DFT results

PBEsol+DMFT run on TiCo6Al6 (Immm), +2% biaxial strain in the (001) plane, other dimensions held finished: largest screened d-shell local moment in the paramagnetic phase = 0.468 μB, largest instantaneous d-shell magnetic moment = 1.692 μB, mass enhancement factor = 1.630